Formula & System & Theory & Remark & Shortest bond length Hf-O [Å] & Longest bond length Hf-O [Å] & Bond length Hf-N (to the adsorbate) [Å] \\
\hline
clean monoclinic HfO$_{2}$(-111) surface & surface Hf atom (bonded to 6 O, and to N of the adsorbate; 1.4 Å below the adsorbate-free surface's top heavy atom) beside intact adsorbed trisilylamine, surface concentration Γ = 0.76 nm⁻² & r²SCAN+rVV10 & at best metastable, as a reacted form is lower & 2.07 & 2.19 & 2.43 \\